Formula, Space group, Functional, Result
Zr4W3Mo3Re2 (02-21), R-3m, r2SCAN meta-GGA, surface energy 3.11 J/m²
Hf4GaSn2N2, P63/mmc, r2SCAN meta-GGA, net magnetic moment 0.00 μB per atom
Rb2SrB3CN2, P1, r²SCAN+rVV10, volume 26.3 Å³ per atom
La2OsPtAl2, Pmc21, r2SCAN meta-GGA, volume 21.4 Å³ per atom